According to DFT-r2SCAN, a Ga atom (bonded to 4 O at 1.81 to 1.89 Å) in amorphous In-Ga-Zn oxide (In:Ga:Zn = 3:2:1) (defect-free, quenched sample 7) (remark: such values missed their lab check; a learned potential made the glass) has a C_Q (e²qQ/h) of ⁷¹Ga of -18.8 MHz and an electric-field-gradient (EFG) asymmetry η of 0.31. At the LAK on r2SCAN geometries level, a Ga atom (bonded to 4 O; 3.96 Å from the defect) at an O vacancy (charge 0; the missing O was bonded to 3 In; nearest metals In at 1.5 Å, In at 2.3 Å, In at 2.8 Å, In at 3.8 Å and In at 3.9 Å) in a-InGaZnO (In:Ga:Zn = 4:1:1) (remark: such values missed their lab check; a learned potential made the glass; includes a lasting rearrangement of the glass) shows a C_Q (e²qQ/h) of ⁷¹Ga of -16.4 MHz. According to LAK on r2SCAN geometries, a Ga atom (bonded to 4 O; 3.39 Å from the defect) at interstitial H (charge +1; as a hydroxyl; nearest metals Zn at 2.4 Å, In at 2.7 Å, In at 2.7 Å, Zn at 2.9 Å and Zn at 3.0 Å) in a-InGaZnO (In:Ga:Zn = 2:1:3) (remark: such values missed their lab check; a learned potential made the glass) has a C_Q (e²qQ/h) of ⁷¹Ga of -9.9 MHz. According to LAK on r2SCAN geometries, a Ga atom (bonded to 5 O; 3.77 Å from the defect) at an O vacancy (charge +2; the missing O was bonded to 2 Ga and 1 Zn; nearest metals Ga at 1.6 Å, Ga at 2.4 Å, Zn at 2.7 Å, Ga at 3.0 Å and Ga at 3.5 Å) in a-InGaZnO (In:Ga:Zn = 1:4:1) (remark: such values missed their lab check; a learned potential made the glass; includes a lasting rearrangement of the glass) has a C_Q (e²qQ/h) of ⁷¹Ga of -12.0 MHz. According to HSE06 on r2SCAN geometries, a Ga atom (bonded to 4 O; 3.94 Å from the defect) at an O vacancy (charge 0; the missing O was bonded to 1 Ga and 3 Zn; nearest metals Zn at 1.4 Å, Zn at 1.8 Å, Zn at 2.1 Å, Ga at 2.2 Å and Ga at 3.5 Å) in amorphous Ga-Zn oxide (Ga:Zn = 1:1) (remark: such values missed their lab check; a learned potential made the glass) has a C_Q (e²qQ/h) of ⁷¹Ga of -15.1 MHz. According to HSE06 on r2SCAN geometries, a Ga atom (bonded to 5 O; 3.71 Å from the defect) at an O vacancy (charge +2; the missing O was bonded to 1 In and 2 Ga; nearest metals Ga at 2.2 Å, Ga at 2.4 Å, Ga at 2.8 Å, Ga at 2.8 Å and In at 2.9 Å) in amorphous indium-gallium oxide (1:5 In:Ga) (remark: such values missed their lab check; a learned potential made the glass) has a C_Q (e²qQ/h) of ⁷¹Ga of 18.4 MHz. According to LAK on r2SCAN geometries, a Ga atom (neighbours O at 1.85, 1.86 and 1.87 Å; H at 1.56 Å; nearest metal In at 3.12 Å; 1.56 Å from the defect) at interstitial H (charge -1; as H on metal; nearest metals Ga at 1.6 Å, Zn at 2.6 Å, Ga at 2.8 Å, Zn at 2.9 Å and In at 3.0 Å) in a-InGaZnO (In:Ga:Zn = 1:2:1) (remark: such values missed their lab check; a learned potential made the glass; usually not the lowest form at this charge; includes a lasting rearrangement of the glass) has a C_Q (e²qQ/h) of ⁷¹Ga of -15.1 MHz and an electric-field-gradient (EFG) asymmetry η of 0.73. At the LAK on r2SCAN geometries level, a Ga atom (bonded to 4 O; 3.58 Å from the defect) at interstitial H (charge -1; as H on metal; nearest metals Ga at 1.7 Å, Ga at 1.9 Å, In at 3.3 Å, Ga at 3.4 Å and Ga at 3.4 Å) in amorphous indium-gallium oxide (1:2 In:Ga) (remark: such values missed their lab check; a learned potential made the glass; usually not the lowest form at this charge) shows a C_Q (e²qQ/h) of ⁷¹Ga of 14.1 MHz. At the DFT-r2SCAN level, a Ga atom (bonded to 5 O; 3.44 Å from the defect) at an O vacancy holding one H (charge -1; as H on metal; the missing O was bonded to 3 In and 1 Ga; nearest metals Ga at 1.9 Å, In at 2.4 Å, In at 2.6 Å, In at 2.7 Å and In at 3.1 Å) in amorphous indium-gallium oxide (1:1 In:Ga) (remark: such values missed their lab check; a learned potential made the glass; it may ionize in a larger cell; metals trap two of the electrons, and in HSE06 such forms are almost never as stable as charge +1; includes a lasting rearrangement of the glass) shows a C_Q (e²qQ/h) of ⁷¹Ga of 19.1 MHz and an electric-field-gradient (EFG) asymmetry η of 0.65. According to DFT-r2SCAN, a Ga atom (bonded to 4 O at 1.85 to 1.87 Å) in amorphous gallium-zinc oxide (5:1 Ga:Zn) (defect-free, quenched sample 8) (remark: such values missed their lab check; a learned potential made the glass) has a C_Q (e²qQ/h) of ⁷¹Ga of 11.5 MHz and an electric-field-gradient (EFG) asymmetry η of 0.79. At the DFT-r2SCAN level, a Ga atom (bonded to 4 O at 1.83 to 1.86 Å) in a-InGaZnO (In:Ga:Zn = 2:3:1) (defect-free, quenched sample 8) (remark: such values missed their lab check; a learned potential made the glass) shows a C_Q (e²qQ/h) of ⁷¹Ga of 10.2 MHz and an electric-field-gradient (EFG) asymmetry η of 0.55. At the LAK on r2SCAN geometries level, a Ga atom (bonded to 4 O; 3.96 Å from the defect) at interstitial H (charge -1; as H on metal; nearest metals Zn at 1.6 Å, Ga at 1.7 Å, Zn at 3.0 Å, Ga at 3.2 Å and In at 3.3 Å) in a-InGaZnO4 obtained at a quenching rate of 3 K ps⁻¹ (remark: such values missed their lab check; a learned potential made the glass; usually not the lowest form at this charge) shows a C_Q (e²qQ/h) of ⁷¹Ga of 12.9 MHz. At the HSE06 on r2SCAN geometries level, a Ga atom (bonded to 4 O; 2.46 Å from the defect) at interstitial H (charge +1; as a hydroxyl; nearest metals Ga at 2.4 Å, Ga at 2.5 Å, Zn at 2.5 Å, Ga at 2.6 Å and Ga at 3.4 Å) in amorphous gallium-zinc oxide (2:1 Ga:Zn) (remark: such values missed their lab check; a learned potential made the glass; includes a lasting rearrangement of the glass) shows a C_Q (e²qQ/h) of ⁷¹Ga of 8.6 MHz. At the HSE06 on r2SCAN geometries level, a Ga atom (bonded to 5 O at 1.88 to 2.02 Å) in amorphous Ga2O3 (defect-free, quenched sample 6) (remark: such values missed their lab check; a learned potential made the glass; the sign means little, as η is near 1) shows a C_Q (e²qQ/h) of ⁷¹Ga of -12.4 MHz. At the DFT-r2SCAN level, a Ga atom (bonded to 4 O at 1.83 to 2.02 Å) in a-InGaZnO (In:Ga:Zn = 1:3:2) (defect-free, quenched sample 8) (remark: such values missed their lab check; a learned potential made the glass) shows a C_Q (e²qQ/h) of ⁷¹Ga of -22.3 MHz and an electric-field-gradient (EFG) asymmetry η of 0.47. At the DFT-r2SCAN level, a Ga atom (bonded to 4 O; 3.14 Å from the defect) at an O vacancy with one H 2.8 Å away (charge -1; as H on metal; the missing O was bonded to 2 In, 1 Ga and 1 Zn; the metals nearest to the vacant site are In at 1.5 Å, In at 2.1 Å, Zn at 2.2 Å, Ga at 2.2 Å and Ga at 3.4 Å) in amorphous In-Ga-Zn oxide (In:Ga:Zn = 3:1:2) (remark: such values missed their lab check; a learned potential made the glass; metals trap two of the electrons, and in HSE06 such forms are almost never as stable as charge +1) shows a C_Q (e²qQ/h) of ⁷¹Ga of -15.2 MHz and an electric-field-gradient (EFG) asymmetry η of 0.43. At the LAK on r2SCAN geometries level, a Ga atom (bonded to 4 O; 3.59 Å from the defect) at two interstitial H from a split H2 (charge 0; as one H on metal and a hydroxyl; the metals nearest to either H are In at 1.9 Å, In at 2.4 Å, Ga at 2.4 Å, In at 2.5 Å and In at 2.9 Å) in amorphous indium-gallium oxide (3:1 In:Ga) (remark: such values missed their lab check; a learned potential made the glass; the sign means little, as η is near 1) shows a C_Q (e²qQ/h) of ⁷¹Ga of 20.6 MHz. At the DFT-r2SCAN level, a Ga atom (bonded to 4 O at 1.82 to 1.86 Å) (the higher in coupling of 2 such) in a-InGaZnO (In:Ga:Zn = 2:1:2) (defect-free, quenched sample 5) (remark: such values missed their lab check; a learned potential made the glass) shows a C_Q (e²qQ/h) of ⁷¹Ga of 13.5 MHz and an electric-field-gradient (EFG) asymmetry η of 0.67. At the DFT-r2SCAN level, a Ga atom (bonded to 5 O; 3.99 Å from the defect) at interstitial H (charge +1; as a hydroxyl; nearest metals In at 2.4 Å, Zn at 2.5 Å, Zn at 2.6 Å, In at 2.6 Å and In at 2.6 Å) in a-InGaZnO (In:Ga:Zn = 3:1:1) (remark: such values missed their lab check; a learned potential made the glass) shows a C_Q (e²qQ/h) of ⁷¹Ga of 10.2 MHz and an electric-field-gradient (EFG) asymmetry η of 0.32. According to DFT-r2SCAN, a Ga atom (bonded to 5 O at 1.87 to 2.15 Å) in amorphous gallium-zinc oxide (1:2 Ga:Zn) (defect-free, quenched sample 5) (remark: such values missed their lab check; a learned potential made the glass) has a C_Q (e²qQ/h) of ⁷¹Ga of 15.4 MHz and an electric-field-gradient (EFG) asymmetry η of 0.69.